Task: estimate the r2SCAN+U result for Cr15Ca16TeO48 (#2) (remark: the magnetic order is undecided).
Answer: magnetic moment 0.30 μB/atom

Q: What does r2SCANh give for Ta4InBi8Y3O28 (#10)?
A: The magnetic moment is 0.00 μB/atom.

Q: What does r2SCAN meta-GGA give for Rh31MnMg32Si32 (#8) (remark: the magnetic order is undecided)?
A: The magnetic moment is 0.03 μB/atom.

Task: estimate the DFT (PBEsol) result for Sn2GaTa5 (#140).
Answer: magnetic moment 0.00 μB/atom

Task: estimate the r2SCAN meta-GGA result for VNb3Se6 (#182) (remark: the magnetic order is undecided).
Answer: magnetic moment 0.20 μB/atom

Q: What does r2SCAN+rVV10 give for GaNbO3 (R-3)?
A: The magnetic moment is 0.00 μB/atom.

Q: What does r2SCAN meta-GGA give for Sn4Pd7 (#152)?
A: The magnetic moment is 0.00 μB/atom.

Q: What does r2SCAN+U give for Ni16Mg7SrO32 (#121)?
A: The magnetic moment is 0.29 μB/atom.

Task: estimate the HSE06+D3 result for HgCu2SiTe4 (#121).
Answer: magnetic moment 0.00 μB/atom

Q: What does r2SCAN+rVV10 give for W7RhSe16 (#38)?
A: The magnetic moment is 0.00 μB/atom.

Q: What does r2SCAN meta-GGA give for Au3RhLa4 (#25)?
A: The magnetic moment is 0.00 μB/atom.

Task: estimate the r2SCAN+rVV10 result for AgY2RbS4 (#63).
Answer: magnetic moment 0.00 μB/atom

Task: estimate the r2SCAN meta-GGA result for ZnRbCl3 (#4).
Answer: magnetic moment 0.00 μB/atom

Q: What does HSE06+D3 give for RbInTe (Cmcm)?
A: The magnetic moment is 0.00 μB/atom.

Task: estimate the r2SCAN+rVV10 result for VNiTe2 (#164) (remark: the magnetic order is undecided).
Answer: magnetic moment 0.00 μB/atom

Q: What does r2SCAN+U give for VAlO4 (#2)?
A: The magnetic moment is 0.00 μB/atom.

Q: What does r2SCAN meta-GGA give for IrZrNd (#129) (remark: 4f moments left out)?
A: The magnetic moment is 0.00 μB/atom.

Q: What does r2SCAN+rVV10 give for AlPtTiLi (#216)?
A: The magnetic moment is 0.00 μB/atom.

Task: estimate the r2SCANh result for spinel CdY2S4 (#227).
Answer: magnetic moment 0.00 μB/atom

Q: What does DFT (PBEsol) give for Mg2NbN3 (C2/m)?
A: The magnetic moment is 0.00 μB/atom.

Task: estimate the r2SCAN meta-GGA result for GaZn5Mn2 (#55).
Answer: magnetic moment 0.00 μB/atom

Task: estimate the r2SCAN+U result for VNb4O12 (#1) (remark: the magnetic order is undecided).
Answer: magnetic moment 0.06 μB/atom

Task: estimate the r2SCAN meta-GGA result for Li3BS3 (#62).
Answer: magnetic moment 0.00 μB/atom

Q: What does r2SCAN+rVV10 give for IrCd8Hg7Se8S8 (#1)?
A: The magnetic moment is 0.00 μB/atom.